First-principles data

crystal & symmetry & system & functional & result \\
\hline
monoclinic Al$_{4}$PAsSb$_{2}$ & Cm, #8 & - & HSE & theoretical lowest direct band-gap energy E$_{dir}$ 1.682 eV \\
rhombohedral LuOBr & R$\bar{3}$m, #166 & 2D sheet, 1 monolayer & r2SCAN+D4 & theoretical lowest direct band-gap energy E$_{dir}$ 4.606 eV \\
cubic MgAgP & F$\bar{4}$3m, #216 & - & HSE12s & theoretical lowest direct band-gap energy E$_{dir}$ 0.809 eV; direction-averaged hole mass m$_{h}$ (harmonic mean) 0.176 m0 \\
monoclinic Rb$_{2}$CaBr$_{4}$(110) surface & C2/m, #12 & d$_{slab}$ = 8.2 Å & HSE & theoretical lowest direct band-gap energy E$_{dir}$ 5.282 eV \\
CdZn3Se3Te & P3m1 & (11-20) surface, 10.3 Å film & GGA-PBEsol & theoretical lowest direct band-gap energy E$_{dir}$ 1.345 eV \\
rhombohedral HfZrSnS$_{6}$ & R3, #146 & 2D sheet, 2 monolayers & optB88-vdW & theoretical lowest direct band-gap energy E$_{dir}$ 1.118 eV \\
SiSe & Cmc21 & sheet, 2 layers & r2SCAN+D4 & theoretical lowest direct band-gap energy E$_{dir}$ 0.768 eV \\
rhombohedral Ge$_{6}$SnSe$_{8}$ & R$\bar{3}$, #148 & 2D sheet, 1 monolayer & rVV10 & theoretical lowest direct band-gap energy E$_{dir}$ 0.676 eV \\
rhombohedral Hf$_{3}$TiS$_{8}$ & R$\bar{3}$m, #166 & 2D sheet, 2 monolayers & rVV10 & theoretical lowest direct band-gap energy E$_{dir}$ 0.695 eV \\
orthorhombic ScCuSnSe$_{2}$Te(010) surface & Cmcm, #63 & d$_{slab}$ = 13.4 Å & HSE & theoretical lowest direct band-gap energy E$_{dir}$ 0.549 eV \\
Ca2Ge3O8 & C2/m & (110) surface, 5.1 Å film & HSE & theoretical lowest direct band-gap energy E$_{dir}$ 4.918 eV \\
rhombohedral KPF$_{6}$ & R$\bar{3}$, #148 & - & vdW-DF-cx & theoretical lowest direct band-gap energy E$_{dir}$ 7.721 eV \\